Calculated properties

B2 HgHo | r2SCAN meta-GGA (remark: metallic, and in good metals electrons carry most of the heat) | ratio of bulk to shear moduli (K/G) 2.52 | speed of sound (longitudinal) 3.10 km/s | transverse elastic wave velocity v_t 1.58 km/s | mean sound velocity v_m 1.77 km/s | Debye temperature θ_D 181 K | theoretical minimum κ_L 0.41 W m⁻¹ K⁻¹